Computed values

With r2SCAN+rVV10, we obtain for KTlIn2Cl8 [I-4] an average partial charge on potassium by Bader partitioning of 0.88 e, an average partial charge on thallium by Bader partitioning of 0.79 e, an average partial charge on indium by Bader partitioning of 1.70 e and an average partial charge on chlorine by Bader partitioning of -0.63 e. Calculations on Sr2IrSi3 [Fmmm] with DFT-r2SCAN yield an average Bader volume of Sr of 19.1 Å³, an average Bader volume of Ir of 32.1 Å³ and an average Bader volume of Si of 23.0 Å³. With DFT-r2SCAN, we obtain for CaZrWO6 [P-31c] a principal component of the electric field gradient at the calcium site of 0.127 ×10²¹ V/m², a quadrupole asymmetry parameter for calcium of 0.00, a Ca quadrupolar coupling constant C_Q (absolute value) of 0.125 MHz, a position of the highest-frequency peak in the calcium NQR spectrum of 0.027 MHz, a principal component of the electric field gradient at the zirconium site of 5.60 ×10²¹ V/m² and a quadrupole asymmetry parameter for zirconium of 0.00. With r2SCAN+rVV10, we obtain for C14H14CuIN2O2 [Pc] a per-atom electron population of the occupied C(2p) states of 2.5, a C 2p-band center vs. VBM (occupied states) of -6.23 eV, a per-atom electron population of the occupied O(2p) states of 4.5, an O 2p-band center vs. VBM (occupied states) of -4.90 eV, a per-atom electron population of the occupied I(5p) states of 5.6 and an I 5p-band center vs. VBM (occupied states) of -2.36 eV. Calculations on HfV14W [Cmmm] with DFT-r2SCAN yield a net magnetization of 0.00 Bohr magnetons per atom. Calculations on SrGa2(SeO3)4 [P-1] with DFT-r2SCAN yield a m_e* (DOS) of 7.5 mₑ, a conduction band effective density of states N_c at 300 K of 5.1e+20 cm⁻³, an energy difference between the first and second conduction bands of 0.01 eV, a hole effective mass of 11 mₑ, a valence-band density-of-states effective mass of 8.8 mₑ and an effective density of states for holes at T = 300 K of 6.6e+20 cm⁻³. With DFT-r2SCAN, we obtain for K2TlAlF6 [R-3] an energy offset between the first and second valence bands of 1.18 eV. With r2SCAN+rVV10, we obtain for Tl4SnSe4 [P2_1/c] an electron effective mass along an axis tilted 7 degrees from [101] of 0.42 mₑ, a m_e* along b of 0.73 mₑ and an electron effective mass in a direction tilted 25 degrees from the a axis of 2.4 mₑ. Calculations on LiCoCrO4 [C2/c] with r2SCAN+U yield a d_NN(Co–O) of 1.87 Å, a d_NN(Li–O) of 1.90 Å and a d_NN(Cr–O) of 1.96 Å. With r2SCAN+U shifted to the HSE06 gap, we obtain for YMoF6 [R-3] a refractive index perpendicular to the c axis at 589 nm of 1.50 and a n (E ∥ c, λ = 589 nm) of 1.51. Calculations on Ca2Ag2Al [C2/m] with DFT-r2SCAN yield an optical reflectivity R at 450 nm of 67 %, an optical reflectivity R at 550 nm of 68 %, an optical reflectivity R at 633 nm of 70 % and an optical reflectivity R at 650 nm of 70 %. Calculations on PrAuSb2 [P4/nmm] with r2SCAN+rVV10 yield an unscreened Drude ħω_p of 4.72 eV, a lowest principal unscreened plasma frequency of 2.07 eV, a first (lowest) plasmon energy of 14.26 eV, an α_s (opaque sample) of 43 %, a visible light transmission (VLT) through a 10 nm film of 19 % and a spectral width of the hyperbolic regime of 0.09 eV. With DFT-r2SCAN, we obtain for SrScZn17 [R3m] an optical reflectivity R at 450 nm of 69 %, an optical reflectivity R at 550 nm of 63 %, an optical reflectivity R at 633 nm of 59 % and an optical reflectivity R at 650 nm of 59 %. Calculations on CePtGe [Pmmn] with DFT-r2SCAN yield an average volume per atom of 20.9 A^3/atom. Calculations on NbW [Cmmm] with DFT-r2SCAN yield an unscreened Drude ħω_p of 8.05 eV, a first (lowest) plasmon energy of 10.60 eV, a plasmonic quality factor −ε_1/ε_2 at 633 nm of 0.16, an α_s (opaque sample) of 33 %, a visible light transmission (VLT) through a 10 nm film of 18 % and a spectral width of the hyperbolic regime of 0.00 eV. With r2SCAN+U, we obtain for hollandite-type MnO2 a ⟨μ_spin(Mn)⟩ including induced moments of 3 μB. With r2SCAN+rVV10 shifted to the HSE06 gap, we obtain for Sr4Sb2S [Cmce] a calculated energy difference ΔE (absorption onset minus band gap) of 0.19 eV, an E_onset (direct absorption, α = 10/μm) of 2.09 eV, a linear absorption coefficient (direct transitions, 589 nm) of 12 per μm and an ideal solar cell efficiency for a 0.5 μm thick absorber with direct absorption only of 24.8 %. Calculations on Sb-121 Moessbauer spectrometry of CeZnSbO [P4/nmm] with DFT-r2SCAN yield a δ_IS (Sb, rel. to InSb) of 0.85 mm/s, a quadrupole coupling eQV_zz at the Sb site of -1.54 mm/s, a principal component of the electric field gradient at the antimony site of 3.51 ×10²¹ V/m² and a quadrupole asymmetry parameter for antimony of 0.01. Calculations on MnSnVCl6 [P-31c] with r2SCAN+U+rVV10 yield an abs(m_spin) on Mn (SOC) of 4.49 μB and an abs(m_spin) on V (SOC) of 2.48 μB. With r2SCAN+U shifted to the HSE06 gap, we obtain for Na5LiFe2(CO3)2(PO4)2 [Pm] a zero-frequency electronic refractive index of 1.60, an optical permittivity ε_opt of 2.57, a refractive index at 589 nm of 1.62, an optical birefringence (λ → ∞) of 0.078, a birefringence at 589 nm of 0.083 and an Abbe number of 55. With DFT-r2SCAN, we obtain for Sc6Mo7 [R-3m] a real part ε_1 of the complex permittivity for 633 nm light of -6.3 and an imaginary permittivity ε″ at 633 nm of 24. Calculations on Ti4BTe2 [I4/m] with DFT-r2SCAN yield an electronic DOS at the Fermi energy of 0.31 per eV per atom. Calculations on Ru-99 Moessbauer spectrometry of AgRuTeO6 [P-31c] with DFT-r2SCAN yield an isomer shift (IS) at the Ru site relative to Ru metal of -0.02 mm/s, a quadrupole coupling eQV_zz at the Ru site of 0.28 mm/s, a principal component of the electric field gradient at the ruthenium site of 3.60 ×10²¹ V/m² and a quadrupole asymmetry parameter for ruthenium of 0.07. Calculations on Zn2CoF6 [R3] with r2SCAN+U yield a distance to the convex hull of 72 meV per atom and a crystallographic density D_x of 4.53 g/cm3. Calculations on Sc4Ru2PdIn [R-3m] with DFT-r2SCAN yield an absorption cross section per unit volume of a small sphere in water from 400 to 700 nm of 17 μm²/μm³ and an absorption cross section per unit volume of a small sphere in water from 700 to 1350 nm of 7.4 μm²/μm³. Calculations on SrAg2ZnAl [Imm2] with DFT-r2SCAN yield an optical reflectivity R at 450 nm of 70 %, an optical reflectivity R at 550 nm of 77 %, an optical reflectivity R at 633 nm of 74 % and an optical reflectivity R at 650 nm of 74 %. With DFT-r2SCAN, we obtain for La3Pd4Zn2 [C2/m] an optical reflectivity R at 450 nm of 41 %, an optical reflectivity R at 550 nm of 49 %, an optical reflectivity R at 633 nm of 56 % and an optical reflectivity R at 650 nm of 57 %. With DFT-r2SCAN, we obtain for SrPdGe [I4_1md] an electronic DOS at the Fermi energy of 0.42 per eV per atom. Calculations on Sr3Co2O5Cl2 [Imm2] with r2SCAN+U yield a single-crystal elastic constant C44 of 38.4 GPa, a single-crystal elastic constant C55 of 77.0 GPa and a single-crystal elastic constant C66 of 42.9 GPa. With DFT-r2SCAN, we obtain for Ti2VB2 [Immm] a per-atom electron population of the occupied Ti(3d) states of 2.8, a centroid of the occupied Ti 3d PDOS (E_F = 0) of -1.77 eV, a per-atom electron population of the occupied V(3d) states of 3.9, a centroid of the occupied V 3d PDOS (E_F = 0) of -1.77 eV, a per-atom electron population of the occupied B(2p) states of 2.7 and a centroid of the occupied B 2p PDOS (E_F = 0) of -3.16 eV. With r2SCAN+rVV10, we obtain for CsYGeS3 [P2_1/m] an average partial charge on cesium by Bader partitioning of 0.82 e, an average partial charge on yttrium by Bader partitioning of 2.02 e, an average partial charge on germanium by Bader partitioning of 0.75 e and an average partial charge on sulfur by Bader partitioning of -1.20 e. Calculations on NaTl2Br3 [Immm] with r2SCAN with spin–orbit coupling yield a valence-band spin splitting Δ_v of 0.00 meV, a valence-band linear Rashba/Dresselhaus spin-splitting coefficient of 0.00 eV Å, a conduction band spin-splitting energy of 0.00 meV and a conduction-band spin-splitting coefficient α of 0.00 eV Å.